Compound & Space group & Theory & Result \\
\hline
cubic CuHfRh$_2$ & Fm$\bar{3}$m & DFT-PBEsol & volume 14.6 Å3/atom \\
monoclinic B$_2$CaNi$_2$ & C2/c & DFT-r2SCAN & electron-phonon resistivity at 300 K 30.1 μΩ-cm \\